Within PBEsol ΔSCF on r²SCAN+rVV10 geometries, a surface Si atom (bonded to 3 Si, and to C of the adsorbate; 0.4 Å below the adsorbate-free surface's top heavy atom; one of 2 alike) beside intact adsorbed CF2 on bare Si(100), with buckled dimers (p(2×2)) (coverage 0.85 per nm²) is found to have a Si 2p3/2 BE (vs. E$_{vac}$ of the adsorbate-free surface, one-point calibration to experiment) of 104.21 eV and a Si 2p3/2 relative binding energy (substrate line set to zero) of -0.13 eV.
A surface Si atom (bonded to 3 O, and to C of the adsorbate; 1.4 Å below the adsorbate-free surface's top heavy atom) beside reacted InMe3 (split into C2H6In (on O) and CH3 (on Si)) on surface of dried amorphous SiO$_2$, with exposed Si atoms under strain and 1.4 free OH per square nanometre (surface coverage 0.69 nm⁻²) was studied in PBEsol ΔSCF on r²SCAN+rVV10 geometries (remark: its lab check passed, but had no case like this; one small patch, and a learned potential made the glass; the surface is metastable, as it has a lower form; other products may be lower), where its Si 2p3/2 BE (vs. E$_{vac}$ of the adsorbate-free surface, one-point calibration to experiment) equals 108.25 eV and its Si 2p3/2 relative binding energy (substrate line set to zero) equals -0.32 eV.
Within RPBE ΔSCF on r²SCAN+rVV10 geometries, a surface Si atom (bonded to 3 Co and 3 Si, and to F of the adsorbate; 0.1 Å above the adsorbate-free surface's top heavy atom) beside reacted hexafluorobutadiene (split into C4F5 (on Co and Si) and F (on Si)) on clean CoSi$_2$(111) surface with Si–Co–Si trilayer termination (surface coverage 0.91 nm⁻²) (remark: its lab check passed, but had no case like this; other products may be lower) is found to have a BE(Si 2p3/2) relative to the Fermi edge with single-line experimental calibration of 99.89 eV and a Si 2p3/2 relative binding energy (substrate line set to zero) of 0.40 eV.
A surface Si atom (bonded to 3 N, and to Br of the adsorbate; 0.2 Å below the adsorbate-free surface's top heavy atom) beside reacted HBr (split into Br (on Si) and H (on N)) on clean β-Si$_3$N$_4$(0001) surface (surface coverage 0.67 nm⁻²) was studied in HSE06 ΔSCF on r²SCAN+rVV10 geometries (remark: its lab check passed, but had no case like this; the surface is metastable, as it has a lower form; other products may be lower), where its Si 2p3/2 BE (vs. E$_{vac}$ of the adsorbate-free surface, one-point calibration to experiment) equals 107.62 eV and its Si 2p3/2 relative binding energy (substrate line set to zero) equals 0.81 eV.